The band of the symmetric N-C stretch of CH3 bonded to N (3 modes per cell) at the reacting site after the step O-H* + Hf(NMe2)4 → O-Hf(NMe2)3* + HNMe2 on β-Si$_{3}$N$_{4}$(0001) covered with OH (6.0 nm⁻²) and NH (6.0 nm⁻²) (1.5 nm² surface cell) was studied in DFT-PBEsol (remark: not checked against measurements; the product may have lower forms; rough, from few k-points), where its infrared band strength per cell, summed over the two in-plane axes equals 450 km/mol.
The band of the skeletal bend at N bonded to two C and Hf (mixed with the skeletal bend at Hf bonded to N and four O; one mode per cell) at the reacting site after the step O-H* + (O)2Hf(NEtMe)2* → (O)3Hf(NEtMe)* + HNEtMe (earlier: Hf(NEtMe)4 binds at O-H and loses NEtMe as HNEtMe, then the grafted group loses NEtMe as HNEtMe to another O-H) on amorphous SiO$_{2}$ surface with 4.1 OH groups per nm² (1.5 nm² surface cell) was studied in DFT-PBEsol (remark: not checked against measurements; one small patch, and a learned potential made the glass; the product may have lower forms; rough, from few k-points), where its infrared band strength per cell, summed over the two in-plane axes equals 12 km/mol.
Within r²SCAN+rVV10, the band of the bend of OH bonded to Hf (one mode per cell) at the reacting site after the step O-H* + O-Hf(OH)3* → (O)2Hf(OH)2* + H2O (earlier: HfCl4 binds at O-H and loses Cl as HCl, then H2O replaces the grafted group's Cl with OH, releasing HCl (three times)) on hydroxylated (0001) surface of α-Al$_{2}$O$_{3}$ at a bridging OH coverage of 15.3 nm⁻² (1.4 nm² surface cell) (remark: not checked against measurements; the product may have lower forms) is found to have a surface-normal component of the infrared intensity per cell of 17 km/mol.
The band of the bend of CH bonded to two C and Ru (mixed with the skeletal bend at CH bonded to two C and Ru; the 4th highest in wavenumber of 5 such; 11 modes per cell) at the reacting site after the step RuCp2 → C10H9Ru* + H* (RuCp2 dissociates at a C-H bond of a ring) on Ru(0001) with a (2×2) O adlayer at quarter-monolayer coverage in hcp hollows (1.0 nm² surface cell) was studied in DFT-PBEsol (remark: not checked against measurements; the product may have lower forms), where its surface-normal component of the infrared intensity per cell equals 8.2 km/mol.
Within r²SCAN+rVV10, the band of the Si-H stretch of SiH bonded to three Si (2 modes per cell) beside the reacting site before the step B2H6(g) → BH3* + BH3(g) (at two neighbouring top atoms (bare Si and bare Si)) on H/Si(111) (H-capped everywhere but the reacting site) (1.2 nm² surface cell) (remark: not checked against measurements) is found to have a surface-normal component of the infrared intensity per cell of 28 km/mol.
Within rev-vdW-DF2, the band of the skeletal bend at N bonded to two C and two Cu (mixed with the rock of CH3 bonded to N; the higher in wavenumber of 2 such; one mode per cell) at the reacting site after the step SiMe3(NMe2) → SiMe3* + NMe2* on pristine Cu(111) slab (0.9 nm² surface cell) (remark: not checked against measurements; the product may have lower forms) is found to have a surface-normal component of the infrared intensity per cell of 0.2 km/mol.
The band of the bend of SH bonded to three Zn (the higher in wavenumber of 2 such; one mode per cell) at the reacting site before the step S-H* + HfCl4 → S-HfCl3* + HCl on zinc-blende ZnS(110), with one H2S for each top Zn, a third of them split into SH and H (1.2 nm² cell) was studied in r²SCAN+rVV10 (remark: not checked against measurements), where its surface-normal component of the infrared intensity per cell equals 0.0 km/mol.
The band of the wag of CH2 bonded to C and Zn (mixed with the rock of CH3 bonded to C; one mode per cell) at the reacting site after the step O-H* + ZnEt2 → O-ZnEt* + C2H6 on amorphous InGaZnO$_{4}$ surface with 6.9 OH groups per nm² (1.2 nm² surface cell) was studied in rev-vdW-DF2 (remark: not checked against measurements; one small patch, and a learned potential made the glass; the product may have lower forms), where its surface-normal component of the infrared intensity per cell equals 21 km/mol.
The band of the Si-Si stretch of SiH2 bonded to two Si (mixed with the motion of the slab's own bonds; Si-Si stretch of SiH2 bonded to Si; one mode per cell) at the reacting site after the step Si2H6(g) → Si2H5* + H* (at the two atoms of one dimer (bare Si and bare Si)) on clean Si0.75Ge0.25(001)-2×1 (2.4 nm² cell) was studied in rev-vdW-DF2 (remark: not checked against measurements; the product may have lower forms), where its surface-normal component of the infrared intensity per cell equals 0.0 km/mol.
The band of the wag of CH2 bonded to C and three Mo (one mode per cell) at the reacting site after the step ZnEt2 → ZnEt* + Et* on bare Mo(110) (1.1 nm² cell) was studied in r²SCAN+rVV10 (remark: not checked against measurements; the product may have lower forms), where its surface-normal component of the infrared intensity per cell equals 1.5 km/mol.
The band of the antisymmetric deformation of CH3 bonded to Pt (6 modes per cell) at the reacting site after the step Pt(MeCp)Me3 → C9H15Pt* + H* (Pt(MeCp)Me3 dissociates at a C-H bond of the ring's methyl) on Ir(111) surface with a (2×2) overlayer of O in fcc hollows at 0.25 ML coverage (1.0 nm² surface cell) was studied in rev-vdW-DF2 (remark: not checked against measurements; the product may have lower forms), where its surface-normal component of the infrared intensity per cell equals 7.0 km/mol.